Calculated properties

At the r²SCAN level, ZrMn<sub>6</sub>Ge<sub>6</sub> (zirconium manganese germanide) [P6/mmm, hexagonal] shows a magnetic moment per atom of 0.00 μB per atom.
At the r²SCAN level, AgPd<sub>5</sub>S<sub>8</sub> (silver palladium sulfide) [F-43m, cubic] shows a magnetic moment per atom of 0.00 μB per atom.
According to r²SCAN, LaLiSe2 [P21/c] has a magnetic moment per atom of 0.00 μB per atom.
According to r2SCAN+rVV10, HfSb (hafnium antimonide) [P2<sub>1</sub>3, cubic] has a magnetic moment per atom of 0.00 μB per atom.